Computed values

tetragonal spinel lithium zinc niobate [P4_322, #95] was studied in r2SCAN, where its highest polar longitudinal frequency equals 835 cm-1.
Ni5SnO4(BO3)2 [Pnma, #62] was studied in r2SCAN+U and HSE06, where its highest polar longitudinal frequency equals 1359 cm-1.
Within r2SCAN+U and HSE06, calcite-type cobaltous carbonate is found to have a highest polar longitudinal frequency of 1574 cm-1.
Within r2SCAN, PN2H (phosphorus nitride imide) [P2/c, #13] is found to have a highest polar longitudinal frequency of 3495 cm-1.
β-sodium aluminum dioxide was studied in r2SCAN, where its highest polar longitudinal frequency equals 922 cm-1.
Within r2SCAN+U and HSE06, CsFeF3 [C2/c, #15] is found to have a highest polar longitudinal frequency of 464 cm-1.
Within r2SCAN, TlF3 [Pnma] is found to have a highest polar longitudinal frequency of 516 cm-1.
Within r2SCAN and r2SCAN+rVV10, Ba2Ca2As2O [I4/mmm] is found to have a highest polar longitudinal frequency of 375 cm-1.
Within r2SCAN, ZnGa2Se2S2 [P1, #1] is found to have a highest polar longitudinal frequency of 378 cm-1.
Sr2LaNbO6 [P2_1/c, #14] was studied in r2SCAN, where its highest polar longitudinal frequency equals 672 cm-1.
Within r2SCAN and r2SCAN+rVV10, AgOCN (silver(I) cyanate) [P2_1/m, #11] is found to have a highest polar longitudinal frequency of 2347 cm-1.
SrV2O6 [C2/c] was studied in r2SCAN, where its highest polar longitudinal frequency equals 1034 cm-1.
FeOF [Pmn21] was studied in r2SCAN+U and HSE06, where its highest polar longitudinal frequency equals 771 cm-1.
ZrSnSe4 [Imm2, #44] was studied in r2SCAN and r2SCAN+rVV10, where its highest polar longitudinal frequency equals 298 cm-1.
Within r2SCAN and HSE06, spinel cadmium selenochromite is found to have a highest polar longitudinal frequency of 287 cm-1.
Within r2SCAN, Zn3WN4 [Pmn2_1, #31] is found to have a highest polar longitudinal frequency of 890 cm-1.